DFT results

## tetragonal VNi5 (space group P4/mmm)
DFT-r2SCAN results
lowest optical phonon at the zone centre (negative if imaginary): 111.6 cm⁻¹

## trigonal NbReSeTe3 (space group P3m1)
DFT (LDA) results
remark: doubtful: a missing or small moment may come from starting with too little spin, or none
largest spin moment on one atom: 0.000 μB